DFT results

Fe on Ga's site next to a vacancy of Ga in wurtzite GaN (P63mc) (net spin 3 μB at charge +1 and 2 μB at charge 0) was studied in DFT-HSE06 (remark: the spin is unsure; may be a broken-symmetry spin state; the carrier changes its orbital on the way; such barriers missed their lab check, and real ones can be far lower), where its Marcus-theory energy barrier to hole capture, initial charge 0 equals 0.06 eV.
The vacancy-C pair (V_O–C_O) in monoclinic HfO₂ (P2₁/c) (on O bonded to 4 Hf at 2.20 Å on average and O bonded to 3 Hf at 2.08 Å on average, magnetization 0 μB per cell at charge +2 and 1 μB per cell at charge +1, not the lowest-energy form at charge +1) was studied in DFT-r2SCAN (remark: it has rearranged away from the named sites; one charge is never the lowest (negative U); one vibration describes it poorly; the host also self-traps holes; from an extrapolated curve; such barriers missed their lab check, and real ones can be far lower), where its Marcus-theory energy barrier to hole capture, initial charge +1 equals 1.24 eV.